## wurtzite GaN (P63mc), Sn on Ga's site next to a vacancy of Ga, charge +1, spin 3/2, about Cs symmetry, nucleus: Ga with 4 N at 1.93 to 1.95 Å, 1.93 Å from the atom with the most spin, mean of 2 alike, the lower in isotropic coupling's size of 2 such
HSE06 results
remark: the ground state is unsure; the isotropic part lacks core polarization
⁶⁹Ga isotropic hyperfine coupling: -34.8 MHz
dipolar hyperfine coupling T(⁶⁹Ga) (A∥ = A_iso + 2T): 0.29 MHz